Computed values

The (110) surface of Ca3Ti2O7 in Cmc21 (ending in O (out of CaO) over Ca (out of CaO) and O) was studied in r²SCAN, where its surface energy equals 1.13 J/m2.
Within r²SCAN+U, the (01-12) surface of BaMn(CO3)2 in R-3 (ending in O over C, O, O and BaMn) is found to have a surface energy of 0.52 J/m2.
a (10-10)-oriented C14 SrMg2 surface (terminated by Sr2Mg over 2 Mg) was studied in r²SCAN, where its surface energy equals 0.59 J/m2.
a (001)-oriented Cs2U2O7 surface in C2/m (terminated by Cs over O) was studied in r²SCAN, where its surface energy equals 0.29 J/m2.
a (110)-oriented columbite-type NiNb2O6 surface (terminated by O over O and NiNb) was studied in r²SCAN+U, where its surface energy equals 1.20 J/m2.
Within r²SCAN+rVV10, the (013) surface of Rb2CuBr3 in Pnma (ending in 2 Br over RbBr) is found to have a surface energy of 0.30 J/m2.
Within r²SCAN+rVV10, a (10-1)-oriented HfSe3 surface in P2_1/m (terminated by a half layer of Se over Hf, a half layer of Se and Se) is found to have a surface energy of 0.40 J/m2.
Within r²SCAN+rVV10, a (001)-oriented Ba2GeAs2 surface in P2_1/c (terminated by Ge over Ba) is found to have a surface energy of 0.64 J/m2.